Computed values

| Compound | Symmetry | Functional | Remark | Result |
|---|---|---|---|---|
| PbCaO3 | C2/m, No. 12 | PBEsol | - | hole conductivity effective mass (directional harmonic mean) 2.315 m_0; isotropic shear modulus μ (Hill approximation) 26.25 GPa; E_VRH 72.16 GPa; polycrystalline Poisson's ratio ν (Hill average) 0.375; longitudinal wave speed cL in a polycrystal 4.502 km/s |
| TiSrP2O8 | P-3, No. 147 | BLYP | doubtful | hole conductivity effective mass (directional harmonic mean) 1.970 m_0 |
| Zn6S2SeTe3 | P3m1 | PBEsol | doubtful: the gap is so narrow that the bands may be inverted | hole conductivity effective mass (directional harmonic mean) 0.215 m_0 |
| AsSeBr | R3m, No. 160 | PBEsol+D3(BJ) | - | hole conductivity effective mass (directional harmonic mean) 0.644 m_0 |
| GaMg2SbN4 | Pmn2_1, No. 31 | LDA | doubtful | hole conductivity effective mass (directional harmonic mean) 0.578 m_0 |
| In2YCsI6 | R3, No. 146 | PBEsol | - | hole conductivity effective mass (directional harmonic mean) 0.594 m_0; isotropic shear modulus μ (Hill approximation) 1.71 GPa; E_VRH 4.87 GPa; elastic modulus C11 13.86 GPa; elastic modulus C12 12.62 GPa; elastic modulus C13 9.35 GPa |
| ordered Hg0.4Zn0.6S0.4Se0.6 | R3m, No. 160 | r2SCAN+rVV10 | - | hole conductivity effective mass (directional harmonic mean) 0.208 m_0 |
| NaK2H3F6 | C2/m, No. 12 | PBEsol | doubtful | hole conductivity effective mass (directional harmonic mean) 6.327 m_0 |